Q: What does HSE06 give for hexagonal silicon(IV) oxide [P6322]?
A: The electron band mass is 0.58 m₀.
Measurements on SiO2 (amorphous) find an electron mass of 0.5 m_e (film, tunnelling effective mass, thermally grown thin oxide, Fowler-Nordheim tunnelling).

Task: estimate the PBEsol result for EuAgAl3 [I4mm].
Answer: polycrystalline transverse sound velocity 2.602 km s⁻¹ and Debye characteristic temperature from elastic data 316.2 K